Cu(111) (clean surface), dicarbonyl(cyclopentadienyl)(ethyl)ruthenium adsorbed on a full inhibitor layer of butanethiol (bound by BuSH → C4H9S* + ½ H2; 6.1 per nm²), surface cell area 1.48 nm² by optB88-vdW//r2SCAN+rVV10 (remark: not checked against measurements) -> molecular adsorption energy (negative if bound) -0.54 eV
amorphous Si3N4 with surface densities of 4.3 NH2 and 4.3 NH per nm², MoO2Cl2 adsorbed on a full inhibitor layer of octylphosphonic acid (bound by OctPO3H2 + NH2* → PC8H18O3* + NH3; 4.3 per nm²), surface cell area 1.16 nm² by HSE06-D3(BJ)//r2SCAN+rVV10 (remark: not checked against measurements; one patch of a glass that a learned potential made; the slab has a lower form) -> molecular adsorption energy (negative if bound) -0.44 eV
amorphous MoO3 surface bearing 4.1 OH groups per square nanometer, a model of the native oxide on Mo metal, reaction [C5H4N]H* + Ru(EtCp)2 → [C5H4N]Ru(EtCp)* + EtCpH (Ru(EtCp)2 = bis(ethylcyclopentadienyl)ruthenium) at a full inhibitor layer of pyridine (bound by pyridine → C5H4N* + H*; 2.0 per nm²), less one molecule per cell,, surface cell area 1.46 nm² by r2SCAN+rVV10 (remark: not checked against measurements; a structure isn't fully relaxed; from a constrained structure, not a true saddle; one patch of a glass that a learned potential made) -> apparent barrier (transition state vs. separated reactants) 2.16 eV, energy barrier with respect to the adsorbed state 3.14 eV
OH-terminated amorphous HfO2 (6.7 OH nm⁻²), trichloro(cyclopentadienyl)hafnium adsorbed on a full inhibitor layer of acetic acid (bound by AcOH + OH* → C2H3O2* + H2O; 6.7 per nm²), less one molecule per cell,, surface cell area 1.19 nm² by optB88-vdW//r2SCAN+rVV10 (remark: not checked against measurements; includes a rearrangement of the surface; one patch of a glass that a learned potential made) -> molecular adsorption energy (negative if bound) -1.22 eV
W(110) (clean surface), reaction Mo(cht)(CO)3 → C10H7MoO3* + H* (by C-H scission; Mo(cht)(CO)3 = tricarbonyl(cycloheptatriene)molybdenum) at a full inhibitor layer of butanal (bound by butanal → C4H7O* + ½ H2; 4.0 per nm²), less one molecule per cell,, supercell area 1.48 nm², p_gas = 10 Pa by transition-state theory on optB88-vdW//r2SCAN+rVV10 (remark: not checked against measurements; the inhibitors move aside, over an unknown barrier; with estimated vibrations) -> log10 of the forward rate constant from the adsorbed state (s⁻¹) at 250 °C -11.0
Mo(110) (clean surface), reaction [C5H14NSi]* + Ta(NtBu)(NMe2)3 → NMe2* + [C5H14NSi]Ta(NtBu)(NMe2)2* (Ta(NtBu)(NMe2)3 = (tert-butylimido)tris(dimethylamido)tantalum) at a full inhibitor layer of (dimethylamino)trimethylsilane (bound by SiMe3(NMe2) → SiC5H14N* + ½ H2; 2.0 per nm²), surface cell area 1.54 nm² by optB88-vdW//r2SCAN+rVV10 (remark: not checked against measurements; an unconfirmed saddle) -> apparent barrier (transition state vs. separated reactants) 1.43 eV, energy barrier with respect to the adsorbed state 2.37 eV
bare TiN(100) surface, reaction Ru(tmm)(CO)3 → Ru(tmm)(CO)2* + CO* (Ru(tmm)(CO)3 = tricarbonyl(trimethylenemethane)ruthenium) at a full inhibitor layer of isopropanol (bound by iPrOH → C3H7O* + ½ H2; 5.0 per nm²), less one molecule per cell,, supercell area 1.78 nm², p_gas = 10 Pa by transition-state theory on rev-vdW-DF2//r2SCAN+rVV10 (remark: not checked against measurements; from a constrained structure, not a true saddle; its electronic state is in doubt; the product can fall back, so it assumes a further step that takes 1 s; the top may be a constrained point on the way into the layer; with estimated vibrations) -> log10(r_net / s⁻¹) per site at 150 °C, competing reactions neglected -21.5, log10(r_net / s⁻¹) per site at 250 °C, competing reactions neglected -20.0, log10(r_net / s⁻¹) per site at 350 °C, competing reactions neglected -19.0
Ru(0001) (clean surface), reaction HfCl4 → HfCl3* + Cl* at a full inhibitor layer of (dimethylamino)dimethyl(octyl)silane (bound by SiMe2(nOct)(NMe2) → SiC12H28N* + ½ H2; 1.9 per nm²), less one molecule per cell,, surface cell area 1.57 nm² by r2SCAN+rVV10 (remark: not checked against measurements; the inhibitors move aside, over an unknown barrier; the reference layer relaxed to a lower form; the top may be a constrained point on the way into the layer) -> apparent barrier (transition state vs. separated reactants) -0.72 eV, increase in TS energy caused by the inhibitor, relative to the uninhibited surface, each at its best site 2.10 eV